DFT results

According to r2SCAN, LaYCuAg (P4mm) has a real dielectric function ε1(633 nm) of -4.0 and an ε2 at 633 nm of 11.